First-principles data

Carbon replacing boron in BN (boron nitride) (F-43m, #216) was studied in r2SCAN with HSE06 band edges (remark: a charge may not be stable; this method missed its lab check on levels), where its zero-phonon transition energy for hole capture by the q = 0 defect equals 5.22 eV, its reorganisation energy λ for hole capture by a centre of charge 0 equals 1.93 eV, its avg. phonon energy (h⁺ capture at q = 0) equals 80 meV, its lower limit of the Huang-Rhys parameter for hole capture at q = 0 equals 24.2, its classical activation energy for non-radiative capture of a hole by the defect with charge 0 equals 1.41 eV and its PL band width W(300 K) for hole capture by the 0 state equals 0.97 eV. Within r2SCAN+rVV10 with HSE06 band edges, zinc replacing tungsten in tungstenite (tungsten(IV) sulfide) (P63/mmc, #194) (remark: a lower state may be missing) is found to have a zero-phonon transition energy for hole capture by the q = -2 defect of 1.08 eV, a reorganisation energy λ for hole capture by a centre of charge -2 of 0.05 eV and a PL band width W(300 K) for hole capture by the -2 state of 0.12 eV. Within DD-RSH-CAM, a chromium interstitial defect in macedonite (lead(II) titanate) (remark: a lower state may be missing; this method missed its lab check on levels) is found to have a 0–0 transition energy for electron capture starting from charge state +3 of 2.80 eV, a reorganization energy for electron capture by the q = +3 defect of 0.61 eV, a mean phonon energy ħω for electron capture at q = +3 of 65 meV, a Huang–Rhys factor (lower bound) for electron capture in the +3 charge state of 9.4, a classical barrier for nonradiative electron capture in the +3 charge state of 1.96 eV and a free-to-bound emission peak (radiative electron capture, initial q = +3) of 2.19 eV. Interstitial C in B-Ta2O5 (C2/c) was studied in r2SCAN with HSE06 band edges (remark: a lower state may be missing), where its zero-phonon transition energy for hole capture by the q = -2 defect equals 3.75 eV, its reorganisation energy λ for hole capture by a centre of charge -2 equals 1.22 eV, its avg. phonon energy (h⁺ capture at q = -2) equals 53 meV, its classical activation energy for non-radiative capture of a hole by the defect with charge -2 equals 1.31 eV and its PL band width W(300 K) for hole capture by the -2 state equals 0.68 eV.